First-principles data

1. ferroelectric orthorhombic HfO2, point defect Co_i: DD-RSH-CAM (remark: this charge state isn't settled) shortest Co–O bond length, q = +5 1.80 Å, shortest Co–O bond length, q = +4 1.83 Å, shortest Co–O bond length, q = +3 1.83 Å, shortest Co–O bond length, q = +2 1.90 Å, shortest Co–O bond length, q = +1 1.95 Å, shortest Co–O bond length, q = 0 1.95 Å
2. ZnInGaO4 (space group R3m, no. 160), point defect Co_Ga: r2SCAN shortest Co–O bond length, q = +2 1.84 Å, displacement of Co from the lattice site in charge state +2 0.03 Å, shortest Co–O bond length, q = +1 1.83 Å, displacement of Co from the lattice site in charge state +1 0.05 Å, shortest Co–O bond length, q = -1 2.00 Å, displacement of Co from the lattice site in charge state -1 0.09 Å